Simulation summary

Bi2Sc2AlN5 [R3m]
functional: r2SCAN+rVV10
remark: doubtful: it includes the strain energy of another functional's geometry
heat of formation: -0.7 eV atom⁻¹

Sc4Te3SeS3 [C2]
functional: HSE06
remark: doubtful: it includes the strain energy of another functional's geometry
heat of formation: -1.7 eV atom⁻¹

LaZnAuAg [R3m]
functional: PBEsol
heat of formation: -0.4 eV atom⁻¹

Ta3Mn3Ir3Al2Tl [Imm2]
functional: PBEsol
heat of formation: -0.3 eV atom⁻¹

Sr2Cu2MgO2Se2 [I4/mmm]
functional: MACE-MPA-0+D3(BJ) (machine-learned potential)
heat of formation: -1.8 eV atom⁻¹

Pt3GeSe4Te4 [Cm]
functional: r2SCAN+rVV10
heat of formation: -0.3 eV atom⁻¹

PdPt3Te4 [C2/m]
functional: HSE06
heat of formation: -0.3 eV atom⁻¹

SiCl2 [Pnma]
functional: LDA
heat of formation: -1.1 eV atom⁻¹

La3YC8 [Immm]
functional: TPSS
remark: doubtful: it includes the strain energy of another functional's geometry
heat of formation: -0.4 eV atom⁻¹

TiTa3V2N6 [R32]
functional: BEEF-vdW
heat of formation: -1.1 eV atom⁻¹

NaLiCd2I6 [Cm]
functional: r2SCAN+D3(BJ)
heat of formation: -1.2 eV atom⁻¹

HfV2SSe5 [P3m1]
functional: r2SCAN
remark: doubtful: it includes the strain energy of another functional's geometry
heat of formation: -1.1 eV atom⁻¹

VTa4HfC6 [P-3m1]
functional: HSE06
heat of formation: -0.8 eV atom⁻¹

Cd5S4Se [Imm2]
functional: r2SCAN+rVV10
remark: doubtful: it includes the strain energy of another functional's geometry
heat of formation: -0.8 eV atom⁻¹

Cd3SSeTe [Imm2]
functional: LDA
heat of formation: -0.5 eV atom⁻¹

Lu2BiSbO8 [C2]
functional: r2SCAN+D3(BJ)-ATM
heat of formation: -2.4 eV atom⁻¹

MgGaAlSe2Te2 [C2]
functional: LDA
heat of formation: -0.7 eV atom⁻¹

Sr3AsCl3 [Pm-3m]
functional: LDA
heat of formation: -2.2 eV atom⁻¹

MnTiF6 [Fm-3m]
functional: HSE06
heat of formation: -3.4 eV atom⁻¹

ScHfIrCu [F-43m]
functional: rSCAN
heat of formation: -0.7 eV atom⁻¹

ZrTi2CdIn2 [I4/mmm]
functional: PET-OMat-S (machine-learned potential)
heat of formation: -0.1 eV atom⁻¹

Al5P3Sb2 [R3m]
functional: HSE06
remark: doubtful: it includes the strain energy of another functional's geometry
heat of formation: -0.5 eV atom⁻¹

Y2PdGe [Amm2]
functional: LDA
heat of formation: -0.9 eV atom⁻¹

CdHg2ZnTe2S2 [Cm]
functional: LDA
remark: doubtful: it includes the strain energy of another functional's geometry
heat of formation: -0.3 eV atom⁻¹